{"compound": "O vacancy with added 2 H near the interface of SiO2 on the polar faces of 4H-SiC", "system": "in a-SiO2 0.7 Å from interface 2, the C-face 4H-SiC(000-1)/a-SiO2 interface", "method": "r²SCAN", "remark": "one site in one model; not checked against measurements", "total energy gain from adding 2 free H atoms, charge state 0 throughout [eV]": 6.65, "binding energy (positive if bound) relative to 2 free H atoms (Fermi level at the VBM of 4H-SiC) [eV]": 6.65, "binding energy (positive if bound) relative to 2 free H atoms (Fermi level at mid-gap of 4H-SiC) [eV]": 6.65, "binding energy (positive if bound) relative to 2 free H atoms (Fermi level at the CBM of 4H-SiC) [eV]": 6.65}
{"compound": "V_O + 2H defect close to the Al2O3/GaN(0001) interface", "system": "interface 1 between GaN (Ga face, (0001)) and amorphous Al2O3, 2.7 Å into the Al2O3", "method": "r²SCAN", "remark": "one site in one model; includes a wider rearrangement of the stack; a lower structure may be missing; the passivant doesn't stay bonded at the defect; not checked against measurements", "Eb(2 H), free-atom reference, positive if bound, EF at EV(GaN) [eV]": 4.81}